Calculated properties

compound, case, functional, remark, result
Rh at the bcc Mo Σ13 (510)[001] symmetric tilt boundary, 1 solute atom per 0.76 nm², DFT-PBEsol, only its sign in r2SCAN was checked against measurements, "Rice-Wang change in work of separation per solute atom, solute left in its as-cleaved position (negative if embrittling) -0.64 eV"
"Ag at the [12̄10](101̄3) STGB in hcp Ru (tilt axis [12̄10], boundary plane (101̄3))", 1 solute atom per 0.67 nm², DFT-PBEsol, only its sign in r2SCAN was checked against measurements, "Rice-Wang change in work of separation per solute atom, solute left in its as-cleaved position (negative if embrittling) -1.58 eV"
S at the Ru(0001)/Si-terminated 3C-SiC(111) coincidence interface, "one impurity atom per 0.76 nm², near-coincidence match of 4:3 surface cells, in-plane rotation 30°, misfit accommodated by straining SiC 1.4% and 1.4%", DFT (r2SCAN), "this method missed its lab check; an idealized interface, with no sites tried inside the SiC; includes a transfer of charge that parted faces wouldn't have", "change in ideal work of separation per segregant atom, Rice-Wang thermodynamic model, segregant on the SiC fracture surface (negative if embrittling) -2.98 eV; solute-induced change in the work of separation per unit area, with the solute left on the SiC fracture surface -0.63 J m⁻²"
θ-CuAl₂ with Ag substituted on Cu sites at the (112)[11̄0] symmetric tilt grain boundary, 1 solute atom per 0.83 nm², DFT (r2SCAN), not checked against measurements; the fracture surfaces are metastable, "Rice-Wang embrittlement energy per solute atom, signed negative for embrittlers and positive for cohesion enhancers, solute at its lowest-energy site on either fracture surface -0.33 eV; solute-induced change in work of separation, with the solute at its most stable site on either fracture surface -0.06 J m⁻²; segregation energy at the free surface for the solute in its preferred site on either fracture surface, zero at a substitutional site in bulk CuAl₂ (negative = segregates) -0.77 eV"
W at the Σ17 (410)[001] symmetric tilt grain boundary in fcc Cu, one solute atom per 0.79 nm², RPBE, only its sign in r2SCAN was checked against measurements, "Rice-Wang embrittlement energy per solute atom, signed negative for embrittlers and positive for cohesion enhancers, solute at its lowest-energy site on either fracture surface 0.02 eV"